Computed values

Calculations on the reaction 1/2 [NiCl2]2(g) + 5 SiH2Cl2(g) → NiSi(s) + 4 SiHCl3(g) + 3 H2(g) with optB88-vdW//rev-vdW-DF2 (remark: this method missed its lab check, putting depositions too far uphill) yield an electronic reaction energy of -3.54 eV, a reaction free energy with each gas at 1 bar (200 °C) of -3.96 eV, a reaction free energy with each gas at 1 bar (300 °C) of -4.02 eV and a reaction free energy with each gas at 1 bar (400 °C) of -4.09 eV.

With rev-vdW-DF2, we obtain for the reaction Sc(N(CH3)2)3(g) + SiH4(g) → ScSi(s) + CH3NCH2(g) + 2 HCN(g) + 7/2 H2(g) + 2 CH4(g) (remark: this method missed its lab check, putting depositions too far uphill) an electronic reaction energy of 2.81 eV, a reaction free energy with each gas at 1 bar (200 °C) of -1.97 eV, a reaction free energy with each gas at 1 bar (300 °C) of -2.82 eV and a reaction free energy with each gas at 1 bar (400 °C) of -3.67 eV.

Calculations on the reaction 59/6 NiAl(s) + Ni(dmap)2(g) → 13/6 Ni5Al3(s) + 2/3 Al2O3(s) + 2 AlN(s) + 4 C(s) + 6 CH4(g) (dmap: 1-dimethylamino-2-propoxide) with rev-vdW-DF2 (remark: this method missed its lab check, putting depositions too far uphill) yield an electronic reaction energy of -13.18 eV, a reaction free energy with each gas at 1 bar (200 °C) of -16.65 eV, a reaction free energy with each gas at 1 bar (300 °C) of -17.25 eV and a reaction free energy with each gas at 1 bar (400 °C) of -17.84 eV.

Calculations on the reaction Mo((CH3)3CN)2(N(CH3)2)2(g) + 2 SiCl4(g) + 2 H2(g) → MoSi2(s) + 2 CH3C(CH2)CH3(g) + 2 CH3NCH2(g) + N2(g) + 8 HCl(g) with r2SCAN+rVV10//rev-vdW-DF2 (remark: this method missed its lab check, putting depositions too far uphill) yield an electronic reaction energy of 9.18 eV, a reaction free energy with each gas at 1 bar (200 °C) of 2.64 eV, a reaction free energy with each gas at 1 bar (300 °C) of 1.44 eV and a reaction free energy with each gas at 1 bar (400 °C) of 0.23 eV.

With r2SCAN+rVV10//rev-vdW-DF2, we obtain for the reaction Ti(N(CH3)2)2Cl2(g) + 2 Si3H8(g) → TiSi2(s) + 2 CH3NCH2(g) + 2 SiH3Cl(g) + 2 H2(g) + 2 SiH4(g) (remark: this method missed its lab check, putting depositions too far uphill) an electronic reaction energy of 2.68 eV, a reaction free energy with each gas at 1 bar (200 °C) of -0.45 eV, a reaction free energy with each gas at 1 bar (300 °C) of -1.00 eV and a reaction free energy with each gas at 1 bar (400 °C) of -1.55 eV.

With rev-vdW-DF2, we obtain for the reaction Co(iPr-dad)2(g) + AlH(CH3)2(g) → CoAl(s) + 14/3 CH3CCH(g) + 4 HCN(g) + 49/6 H2(g) (iPr-dad: 1,4-diisopropyl-1,4-diazabutadiene) (remark: this method missed its lab check, putting depositions too far uphill) an electronic reaction energy of 16.38 eV, a reaction free energy with each gas at 1 bar (200 °C) of 3.82 eV, a reaction free energy with each gas at 1 bar (300 °C) of 1.67 eV and a reaction free energy with each gas at 1 bar (400 °C) of -0.49 eV.

Calculations on the reaction Ru(C2H5)Cp(CO)2(g) + 71/12 O3(g) → Ru(s) + 9 CO2(g) + 13/4 H2(g) + 7/4 H2O(g) with optB88-vdW//rev-vdW-DF2 (remark: this method missed its lab check, putting depositions too far uphill) yield an electronic reaction energy of -44.50 eV, a reaction free energy with each gas at 1 bar (200 °C) of -49.00 eV, a reaction free energy with each gas at 1 bar (300 °C) of -49.88 eV and a reaction free energy with each gas at 1 bar (400 °C) of -50.75 eV.

Calculations on the reaction W(CO)6(g) + 18 HCHO(g) → W(s) + 6 C2H6(g) + 12 CO2(g) with rev-vdW-DF2 (remark: this method missed its lab check, putting depositions too far uphill) yield an electronic reaction energy of -25.53 eV, a reaction free energy with each gas at 1 bar (200 °C) of -21.81 eV, a reaction free energy with each gas at 1 bar (300 °C) of -21.29 eV and a reaction free energy with each gas at 1 bar (400 °C) of -20.77 eV.

Calculations on the reaction Pt(acac)2(g) + 6/5 (CH3)2NNH2(g) → Pt(s) + 6/5 CH3NCH2(g) + 12/5 C2H2(g) + 6/5 HCN(g) + 4 CO(g) + 29/5 H2(g) (acac: acetylacetonate) with rev-vdW-DF2 (remark: this method missed its lab check, putting depositions too far uphill) yield an electronic reaction energy of 13.07 eV, a reaction free energy with each gas at 1 bar (200 °C) of 2.48 eV, a reaction free energy with each gas at 1 bar (300 °C) of 0.67 eV and a reaction free energy with each gas at 1 bar (400 °C) of -1.16 eV.

Calculations on the reaction Zr(N(CH3)2)3Cp(g) + Si2Cl6(g) + 4 H2(g) → ZrSi2(s) + 3 CH3NCH2(g) + 5/2 C2H4(g) + 6 HCl(g) with optB88-vdW//rev-vdW-DF2 (remark: this method missed its lab check, putting depositions too far uphill) yield an electronic reaction energy of 8.90 eV, a reaction free energy with each gas at 1 bar (200 °C) of 4.45 eV, a reaction free energy with each gas at 1 bar (300 °C) of 3.57 eV and a reaction free energy with each gas at 1 bar (400 °C) of 2.70 eV.

With rev-vdW-DF2, we obtain for the reaction Ni(tmeda)Cl2(g) + 1/3 (CH3)2NNH2(g) → Ni(s) + tmeda(g) + 2/3 HCN(g) + 2 HCl(g) (tmeda: tetramethylethylenediamine) (remark: this method missed its lab check, putting depositions too far uphill) an electronic reaction energy of 1.66 eV, a reaction free energy with each gas at 1 bar (200 °C) of -0.47 eV, a reaction free energy with each gas at 1 bar (300 °C) of -0.84 eV and a reaction free energy with each gas at 1 bar (400 °C) of -1.21 eV.

With RPBE//rev-vdW-DF2, we obtain for the reaction Hf(CH3O)(MeCp)2(CH3)(g) + SiH2Cl2(g) → HfSi(s) + 2 cyclo[C(CH2)CHCHCHCH](g) + HCHO(g) + H2(g) + CH4(g) + 2 HCl(g) (remark: this method missed its lab check, putting depositions too far uphill) an electronic reaction energy of 5.42 eV, a reaction free energy with each gas at 1 bar (200 °C) of 1.66 eV, a reaction free energy with each gas at 1 bar (300 °C) of 0.98 eV and a reaction free energy with each gas at 1 bar (400 °C) of 0.30 eV.

Calculations on the reaction 13 Al(CH3CH(CH2)CH3)3(g) + 3 [CuI]3(g) → Cu9Al4(s) + 9 Al(CH3CH(CH2)CH3)2I(g) + 21 CH3C(CH2)CH3(g) + 21/2 H2(g) with optB88-vdW//rev-vdW-DF2 (remark: this method missed its lab check, putting depositions too far uphill) yield an electronic reaction energy of 3.92 eV, a reaction free energy with each gas at 1 bar (200 °C) of -16.23 eV, a reaction free energy with each gas at 1 bar (300 °C) of -19.81 eV and a reaction free energy with each gas at 1 bar (400 °C) of -23.42 eV.

With RPBE//rev-vdW-DF2, we obtain for the reaction 5/2 [Al(N(CH3)2)3]2(g) + ZrCpCl3(g) → ZrAl3(s) + AlCp(g) + AlCl3(g) + 15 CH3NCH2(g) + 15/2 H2(g) (remark: this method missed its lab check, putting depositions too far uphill) an electronic reaction energy of 20.83 eV, a reaction free energy with each gas at 1 bar (200 °C) of 2.31 eV, a reaction free energy with each gas at 1 bar (300 °C) of -0.94 eV and a reaction free energy with each gas at 1 bar (400 °C) of -4.20 eV.

Calculations on the reaction Ni(iPr-amd)2(g) + 2 SiH3N(CH3)2(g) → NiSi2(s) + 7 C2H4(g) + 6 HCN(g) + 9 H2(g) (iPr-amd: N,N'-diisopropylacetamidinate) with RPBE//rev-vdW-DF2 (remark: this method missed its lab check, putting depositions too far uphill) yield an electronic reaction energy of 12.43 eV, a reaction free energy with each gas at 1 bar (200 °C) of -3.15 eV, a reaction free energy with each gas at 1 bar (300 °C) of -5.88 eV and a reaction free energy with each gas at 1 bar (400 °C) of -8.61 eV.

Calculations on the reaction 5 TiCpCl3(g) + 7 SiH3CH3(g) → Ti5Si3(s) + 5 CpH(g) + 7/2 C2H4(g) + 4 SiH3Cl(g) + 11 HCl(g) with r2SCAN+rVV10//rev-vdW-DF2 (remark: this method missed its lab check, putting depositions too far uphill) yield an electronic reaction energy of 22.96 eV, a reaction free energy with each gas at 1 bar (200 °C) of 15.09 eV, a reaction free energy with each gas at 1 bar (300 °C) of 13.61 eV and a reaction free energy with each gas at 1 bar (400 °C) of 12.13 eV.

Calculations on the reaction Ti(N(CH3)2)3Cp(g) + SiH3N(CH3)2(g) → TiSi(s) + HN(CH3)2(g) + 3 CH3NCH2(g) + 5/2 C2H4(g) with rev-vdW-DF2 (remark: this method missed its lab check, putting depositions too far uphill) yield an electronic reaction energy of 4.36 eV, a reaction free energy with each gas at 1 bar (200 °C) of 0.79 eV, a reaction free energy with each gas at 1 bar (300 °C) of 0.08 eV and a reaction free energy with each gas at 1 bar (400 °C) of -0.62 eV.

With r2SCAN+rVV10//rev-vdW-DF2, we obtain for the reaction Ir(C2H4)2(acac)(g) + 2 N2H4(g) → Ir(s) + 3/2 C2H4(g) + 4 HCN(g) + 2 CO(g) + 13/2 H2(g) (acac: acetylacetonate) (remark: this method missed its lab check, putting depositions too far uphill) an electronic reaction energy of 8.68 eV, a reaction free energy with each gas at 1 bar (200 °C) of -0.64 eV, a reaction free energy with each gas at 1 bar (300 °C) of -2.19 eV and a reaction free energy with each gas at 1 bar (400 °C) of -3.75 eV.

Calculations on the reaction RuH2(PF3)4(g) + AlH3(N(CH3)3)(g) → RuAl(s) + N(CH3)3(g) + 4 PF3(g) + 5/2 H2(g) with rev-vdW-DF2 (remark: this method missed its lab check, putting depositions too far uphill) yield an electronic reaction energy of 0.89 eV, a reaction free energy with each gas at 1 bar (200 °C) of -3.19 eV, a reaction free energy with each gas at 1 bar (300 °C) of -3.97 eV and a reaction free energy with each gas at 1 bar (400 °C) of -4.73 eV.

With optB88-vdW//rev-vdW-DF2, we obtain for the reaction 2 Ni(dmap)2(g) + 4 SiHCl3(g) → Ni2Si(s) + 4 CH3N(CH3)CH2C(CH3)O(g) + 3 SiCl4(g) + 4 H2(g) (dmap: 1-dimethylamino-2-propoxide) (remark: this method missed its lab check, putting depositions too far uphill) an electronic reaction energy of 0.88 eV, a reaction free energy with each gas at 1 bar (200 °C) of -3.90 eV, a reaction free energy with each gas at 1 bar (300 °C) of -4.74 eV and a reaction free energy with each gas at 1 bar (400 °C) of -5.59 eV.

Calculations on the reaction Co(iPr-amd)2(g) + 2 Al(CH3)3(g) → Co(s) + 2 Al(iPr-amd)(CH3)2(g) + 1/2 CH3CH2CH3(g) + 1/2 CH4(g) (iPr-amd: N,N'-diisopropylacetamidinate) with rev-vdW-DF2 (remark: this method missed its lab check, putting depositions too far uphill) yield an electronic reaction energy of -5.26 eV, a reaction free energy with each gas at 1 bar (200 °C) of -4.88 eV, a reaction free energy with each gas at 1 bar (300 °C) of -4.83 eV and a reaction free energy with each gas at 1 bar (400 °C) of -4.77 eV.

With r2SCAN+rVV10//rev-vdW-DF2, we obtain for the reaction 1/2 [RhCl(CO)2]2(g) + 1/12 B2H6(g) → Rh(s) + 1/6 BCl3(g) + 2 CO(g) + 1/2 HCl(g) (remark: this method missed its lab check, putting depositions too far uphill) an electronic reaction energy of 1.59 eV, a reaction free energy with each gas at 1 bar (200 °C) of 0.07 eV, a reaction free energy with each gas at 1 bar (300 °C) of -0.21 eV and a reaction free energy with each gas at 1 bar (400 °C) of -0.49 eV.

Calculations on the reaction 3/2 [RhCl(CO)2]2(g) + 11/2 SiH4(g) → Rh3Si4(s) + 3/2 SiCl2(g) + 6 CO(g) + 11 H2(g) with optB88-vdW//rev-vdW-DF2 (remark: this method missed its lab check, putting depositions too far uphill) yield an electronic reaction energy of -0.34 eV.

Calculations on the reaction 1/4 [CuCl]4(g) + SiH(CH3)3(g) → Cu(s) + SiCl(CH3)3(g) + 1/2 H2(g) with rev-vdW-DF2 (remark: this method missed its lab check, putting depositions too far uphill) yield an electronic reaction energy of -1.16 eV, a reaction free energy with each gas at 1 bar (200 °C) of -1.20 eV, a reaction free energy with each gas at 1 bar (300 °C) of -1.21 eV and a reaction free energy with each gas at 1 bar (400 °C) of -1.21 eV.